Formula; Space group; Case; Functional; Remark; Result
Ca2As; Fm-3m; -; LDA (VWN); -; "average DOS within approximately ±0.2 eV of the Fermi level 0.474 states/eV per atom; average Fermi velocity 4.670 10⁵ m/s"
silver niobium phosphide AgNbP₂; R3̄m; -; vdW-DF-C09; -; cell volume per atom 16.8 Å³/atom
cubic perovskite PbSnO₃; -; -; LAK; -; "Voigt–Reuss–Hill shear modulus 92.01 GPa; VRH Young's modulus 233.3 GPa; elastic constant C11 291.9 GPa; elastic constant C12 105.4 GPa; elastic constant C44 91.18 GPa"
indium gallium sulfide InGaS₂; R3m; -; r²SCAN+D3(BJ); -; lowest q = 0 optical phonon frequency ν_opt (minus sign if imaginary) 68.29 cm⁻¹
ZrNF; F4̄3m; under uniaxial strain of -1% in the [001] direction; GW (G0W0 from PBE); -; calculated electronic band gap 4.38 eV
Sn₄GeSi₃; Pmm2; -; GGA-PBE; -; cell volume per atom 28.3 Å³/atom
barium zirconium oxide BaZr₃O₆; P4/mmm; -; GGA-PBE; -; average DOS within approximately ±0.2 eV of the Fermi level 0.536 states/eV per atom
copper gallium iodide CuGaI₄; I4̄; (001) in-plane biaxial strain of +1.5%; GGA-PBEsol; doubtful; conduction-band effective mass 0.86 m₀